Within HISS, single hydrogen atom at an oxygen vacancy site in amorphous In-Ga-Zn oxide, cation ratio In:Ga:Zn = 1:1:4 (remark: a learned potential made the glass; not checked against measurements; in r2SCAN it would probably ionise first at some sites) is found to have an inter-site standard deviation of the lowest single-step barrier, metal-bound H to hydroxyl, charge +1 of 0.23 eV and a std. dev. of the lowest single-hop energy barrier over sites, H migration among metal sites, charge state +1 of 0.72 eV.

H_i defect in amorphous In-Ga-Zn oxide, cation ratio In:Ga:Zn = 1:1:2 was studied in HISS (remark: a learned potential made the glass; not checked against measurements), where its standard deviation among sites of the lowest single-hop oxygen-to-oxygen proton hopping barrier, charge state +1 equals 0.27 eV.